optB86b-vdW on r²SCAN geometries run on TiSi (Pnma), dissolved Ta, rich limits set by the pure elements or spontaneous vacancies, ignoring other compounds (remark: not checked against measurements) finished: equilibrium activation energy of diffusion as an interstitial, from its most stable site (Ti-rich) = 6.47 eV, equilibrium activation energy of diffusion as an interstitial, from its most stable site (Si-rich) = 8.02 eV
r²SCAN run on TiN (Fm-3m), dissolved Rh, rich limits set by the pure elements or spontaneous vacancies, ignoring other compounds (remark: not checked against measurements) finished: equilibrium activation energy of diffusion as an interstitial, from its most stable site (Ti-rich) = 5.94 eV, equilibrium activation energy of diffusion as an interstitial, from its most stable site (N-rich) = 7.30 eV